According to r2SCAN meta-GGA, the (100) beta-Pb3V2O8 surface has a surface energy of 0.2 J/m2.
At the r2SCAN meta-GGA level, the (100) YSc4O surface in Cmcm shows a surface energy of 1.1 J/m2.
According to r2SCAN meta-GGA, the (10-10) ZrSb surface in P63/mmc has a surface energy of 0.9 J/m2.
At the r2SCAN meta-GGA level, the (112) La2Pt3GaSi4 surface in P-4m2 shows a surface energy of 1.2 J/m2.
At the r2SCAN meta-GGA level, the (100) CuIn2S3I surface in P1 shows a surface energy of 0.2 J/m2.
At the r2SCAN meta-GGA level, the (001) Nb7P4 surface in C2/m shows a surface energy of 2.2 J/m2.
At the r2SCAN meta-GGA level, the (100) Y8NbPd7Bi8 surface in F-43m shows a surface energy of 1.0 J/m2.
According to r2SCAN meta-GGA, the (331) Ni6AlGe surface in Fm-3m has a surface energy of 2.2 J/m2.
According to r2SCAN meta-GGA, the (10-13) Li2CaAu3 surface in P63/mmc has a surface energy of 0.8 J/m2.
At the r2SCAN meta-GGA level, the (11-22) surface of FeBi in P63/mmc shows a surface energy of 0.3 J/m2.
According to r2SCAN meta-GGA, the (100) surface of Co3ZnN in Pm-3m has a surface energy of 1.8 J/m2.
At the r2SCAN meta-GGA level, the (001) Hf5Re4Cu surface in P4/mmm shows a surface energy of 1.7 J/m2.
According to GGA-PBEsol, the (201) Y4Se3S2 surface in C2/m has a surface energy of 0.5 J/m2.
According to r2SCAN meta-GGA, the (130) Cr4Al surface in I4/m has a surface energy of 2.4 J/m2.
According to r2SCAN meta-GGA, the (100) FeCo4Ni7 surface in P-1 has a surface energy of 2.2 J/m2.
At the r2SCAN meta-GGA level, the (100) SrCaAl4O8 surface in Imm2 shows a surface energy of 1.4 J/m2.